First-principles data

Formula	Symmetry	experimental value	Method	Result
LaY2In3	P-3m1	-	PBE	volume 28 Å³ per atom
Ca2NdPbN	P4/mmm	-	PBE	energy of formation -0.9 eV per atom
Ga₂S₃	C2/m	Ga2S3 (α): optical gap = 3.42 eV (77 K)	HSE06	calculated band gap 1.6 eV
La₄I₉Br₃	Pm	-	PBEsol	density 5.57 g/cm³